{"formula": "MgCaSi", "sg": "P-6m2, no. 187", "xc": "DFT (PBEsol)", "a-axis length [angstrom]": 4.574, "unit-cell edge length c [angstrom]": 3.777, "ρ [g cm⁻³]": 2.244, "mean distance to the closest neighbouring atom [angstrom]": 2.842, "minimum nearest-neighbour distance [angstrom]": 2.641}
{"formula": "AlCoRhTi (110) surface", "sg": "P4mm, no. 99", "case": "film thickness 8.5 Å", "xc": "DFT (PBEsol)", "WF [eV]": 4.53}